First-principles data

## SrLa4Pt4 in I4/m, (100) surface, 19.1 Å film
r²SCAN+D3(BJ) results
density of states within about 0.2 eV of the Fermi level: 0.622 states/eV per atom

## TiVO4 (titanium vanadium oxide) in Pca2_1, #29, chromium on the vanadium site, Cr doping level: 25%
PBEsol+DMFT results
largest lasting moment of a d shell in the paramagnet: 2.884 μB
largest instantaneous moment of a d shell: 3.045 μB

## CaZn2GaSi (calcium zinc gallium silicide) in I-4m2, #119, (100)-oriented surface, d_slab = 6.0 Å
HSEsol results
calculated band gap: 0.00 eV

## IrO2 (iridium oxide) in Pa-3, #205, cadmium on the iridium site, Cd doping level: 25%
r2SCAN results
lattice constant a: 5.010 Å
mean distance from the doped site to its 6 nearest neighbours: 2.289 Å
change in volume per atom: 7.797 %